Measurements on ZnSe (F-43m) find a surface energy of 0.6 J/m² ((110) face, fracture energy, fracture experiments).
Task: estimate the DFT (r2SCAN) result for a wurtzite ZnSe(213̄0) slab (P6₃mc) (terminated by ZnSe over ZnSe).
Answer: surface energy 0.39 J/m^2

Q: What does DFT (r2SCAN) give for a DyCuGe(101̄0) slab (P6₃mc) (terminated by CuGe over 2 Dy)?
A: The surface energy is 1.83 J/m^2.

Q: What does DFT (r2SCAN) give for a NaCl-type DyP(110) slab (terminated by half a plane of DyP over DyP)?
A: The surface energy is 1.30 J/m^2.

Task: estimate the DFT (r2SCAN) result for a CuSbOSe(110) slab (Aem2) (terminated by Sb over Se).
Answer: surface energy 0.34 J/m^2

Q: What does DFT (r2SCAN) give for the (100) surface of Mo5Ge3 (I4/mcm) (ending in Mo over Ge)?
A: The surface energy is 1.74 J/m^2.

Task: estimate the DFT (r2SCAN) result for the (110) surface of ScPd2Ga (Fm-3m) (ending in ScPd2Ga over ScPd2Ga).
Answer: surface energy 1.28 J/m^2

Q: What does r2SCAN+rVV10 give for the (100) surface of BaCuS3 (P21) (ending in S over Ba)?
A: The surface energy is 0.57 J/m^2.

Task: estimate the DFT (r2SCAN) result for a thenardite-type Cd₂SiO₄(111) slab (terminated by Cd over O).
Answer: surface energy 0.82 J/m^2

Q: What does DFT (r2SCAN) give for the (001) surface of Na3GaF6 (P21/c) (ending in Na over F)?
A: The surface energy is 0.58 J/m^2.

Q: What does DFT (r2SCAN) give for the (100) surface of La2Ni2In (P4/mbm) (ending in La over Ni)?
A: The surface energy is 1.11 J/m^2.

Task: estimate the DFT (r2SCAN) result for a Zn₂SiO₄(101) slab (I4̄2m) (terminated by O over Zn).
Answer: surface energy 0.79 J/m^2

Task: estimate the r2SCAN+U result for the (011̄) surface of pyroxmangite (MnSiO₃) (terminated by O (out of MnSiO₄) over Mn, O, MnSiO₃ (out of MnSiO₄), O, MnSi, MnO₂, 2 O, MnSi₂O₂, O, MnO₃ and MnSi₂).
Answer: surface energy 0.74 J/m^2

Q: What does DFT (r2SCAN) give for a CaTiSiO₅(110) slab (C2/c) (terminated by O over CaSiO)?
A: The surface energy is 1.19 J/m^2.

Q: What does r2SCAN+rVV10 give for a C₂₄H₂₈Nd₂O₂₆(110) slab (P1̄) (terminated by O (out of 4 O) over 3 H (out of CH₄O), CHO (out of CH₄O), 3 O (out of 4 O) and H)?
A: The surface energy is 0.39 J/m^2.

Task: estimate the DFT (r2SCAN) result for a ZnMnS₂(112̄0) slab (P3m1) (terminated by ZnMnS₂ over ZnMnS₂).
Answer: surface energy 0.57 J/m^2

Task: estimate the DFT (r2SCAN) result for a SrCuSeF(101) slab (P4/nmm) (terminated by Se over CuF).
Answer: surface energy 0.60 J/m^2

Task: estimate the DFT (r2SCAN) result for an Ag₂HgSiSe₂S₂(100) slab (C2) (terminated by half a plane of Ag over Se).
Answer: surface energy 0.26 J/m^2

Task: estimate the DFT (r2SCAN) result for a chalcopyrite-type ZnGeP₂(001) slab (terminated by half a plane of P over ZnGe).
Answer: surface energy 1.00 J/m^2

Task: estimate the DFT (r2SCAN) result for the (100) surface of TmNiB4 (Pbam) (ending in B over TmNiB2, B, B and TmNiB).
Answer: surface energy 3.02 J/m^2

Q: What does r2SCAN+rVV10 give for a Cu₂MgSiTe₄(001) slab (I4̄2m) (terminated by half a plane of Cu over 2 Te)?
A: The surface energy is 0.45 J/m^2.

As measured, TaC (phase not stated) has a mean surface energy of 1.29 J/m² (1373 K).
Q: What does DFT (r2SCAN) give for a rock-salt TaC(111) slab (terminated by half a plane of Ta over C)?
A: The surface energy is 3.71 J/m^2.

Q: What does DFT (r2SCAN) give for a MgTaN₂(001) slab (I4₁/amd) (terminated by MgTaN₂ over MgTaN₂)?
A: The surface energy is 1.34 J/m^2.

In experiments on Cu (Fm-3m), the mean surface energy is 1.725 J/m² (crystal-vapour).
Task: estimate the DFT (r2SCAN) result for the (110) surface of Cu (Fm-3m) (ending in Cu over Cu).
Answer: surface energy 1.84 J/m^2

Task: estimate the DFT (r2SCAN) result for a LaPd₂As₂(101) slab (I4/mmm) (terminated by As over Pd).
Answer: surface energy 1.04 J/m^2

Q: What does r2SCAN+U give for a Sr₂V₃O₈(100) slab (C2/m) (terminated by Sr over 4 O) (remark: The ionisation energy lies outside the usual range, so it may be wrong)?
A: The surface energy is 1.03 J/m^2.

Q: What does DFT (r2SCAN) give for a Zr₄GaC₃(101̄2) slab (P6₃/mmc) (terminated by half a plane of Zr over C, Ga, half a plane of Zr, ZrC, half a plane of Zr, Zr, 2 C, C, Ga, Zr, half a plane of Zr and ZrC)?
A: The surface energy is 2.26 J/m^2.

Task: estimate the DFT (r2SCAN) result for a CaAl₄(101) slab (I4/mmm) (terminated by half a plane of Ca over Al).
Answer: surface energy 0.85 J/m^2

Q: What does DFT (r2SCAN) give for a Ba₂ScO₄(001) slab (I4/mmm) (terminated by O over Ba)?
A: The surface energy is 0.52 J/m^2.

Q: What does r2SCAN+rVV10 give for a C₅H₅CoN₅O₃(010) slab (P1̄) (terminated by N over H)?
A: The surface energy is 0.25 J/m^2.

Task: estimate the r2SCAN+rVV10 result for the (101) surface of C6H15NO8 (P21) (ending in H over 2 H (out of C2H3O5), CH, CH (out of CH2), N, H (out of 3 H), HO, H, O, 2 H (out of 3 H), 2 H, H (out of CH2), O, C2HO5 (out of C2H3O5) and C4H2).
Answer: surface energy 0.36 J/m^2

Q: What does DFT (r2SCAN) give for the (110) surface of MnV4Se8 (F-43m) (ending in Se (out of VSe) over half a plane of Se, V (out of VSe) and MnV2Se4)?
A: The surface energy is 0.49 J/m^2.

Task: estimate the DFT (r2SCAN) result for a ScTaRu₂(101) slab (P4/mmm) (terminated by half a plane of Sc over Ru).
Answer: surface energy 2.78 J/m^2